Calculated properties

orthorhombic Nb₃Cl₇ (Cmce, no. 64) by HSE => theoretical Eg (direct) 1.45 eV, theoretical band gap with SOC 1.44 eV
orthorhombic AcNpPO₂ (Cmcm, no. 63) by HSE => theoretical single-spin-channel band gap 1.21 eV
monoclinic CuMg₂IrO₆ (P2₁/c, no. 14) by r²SCAN => elastic modulus c11 243 GPa, elastic modulus c12 109 GPa, elastic modulus c13 104 GPa, elastic modulus c22 285 GPa, elastic modulus c23 102 GPa, elastic modulus c33 127 GPa
monoclinic Cs₃NpCl₈ (Cc, no. 9) by r2SCAN+U => Np magnetic moment 2.25 μB